{"compound": "sinoite (Si2ON2)", "method": "G₀W₀@r2SCAN", "quasi-particle gap from single-shot GW [eV]": 7.64}
{"compound": "CdGa4P4S", "space_group": "R3m", "method": "G₀W₀@r2SCAN", "quasi-particle gap from single-shot GW [eV]": 2.49}